DFT results

CaGa2SiP3N (Cm) by r2SCAN+D4 (remark: doubtful) => harmonic mean of the directional hole effective masses 0.636 m₀